DFT results

DD-r²SCAN run on alpha-quartz SiO2 (space group P3221), Au on Si's site, net spin 0 μB at charge -1 and 1 μB at charge -2 (remark: a lower electronic state was found; one vibration describes it poorly; such values missed their lab check) finished: Huang–Rhys factor in charge state -1, starting from the geometry of charge state -2 = 110, effective phonon energy ħΩ in charge state -1, along the -1/-2 configuration coordinate = 19 meV, Huang–Rhys factor in charge state -2, starting from the geometry of charge state -1 = 110, effective phonon energy ħΩ in charge state -2, along the -1/-2 configuration coordinate = 18 meV, free-to-bound emission linewidth at 0 K (hole capture in charge state -2) = 0.51 eV
hybrid DFT (HSE06) run on monoclinic hafnium oxide (space group P21/c, #14), P_Hf, total magnetic moment 0 μB for q = +1 and 1 μB for q = 0, metastable configuration at q = +1 (remark: one charge is never the lowest (negative U); one vibration describes it poorly; such values missed their lab check) finished: Huang–Rhys factor in charge state +1, starting from the geometry of charge state 0 = 40, effective phonon energy ħΩ in charge state +1, along the +1/0 configuration coordinate = 66 meV, effective phonon energy ħΩ in charge state 0, along the +1/0 configuration coordinate = 32 meV
HISS run on β-silicon nitride, H_i, total magnetic moment 1 μB for q = 0 and 0 μB for q = -1, metastable configuration at q = -1 (remark: one charge is never the lowest (negative U); one vibration describes it poorly; such values missed their lab check) finished: Huang–Rhys factor in charge state 0, starting from the geometry of charge state -1 = 41, effective phonon energy ħΩ in charge state 0, along the 0/-1 configuration coordinate = 56 meV, Huang–Rhys factor in charge state -1, starting from the geometry of charge state 0 = 16, effective phonon energy ħΩ in charge state -1, along the 0/-1 configuration coordinate = 99 meV, emission FWHM at 0 K for electron capture in charge state 0 = 0.45 eV, free-to-bound emission linewidth at 0 K (hole capture in charge state -1) = 0.68 eV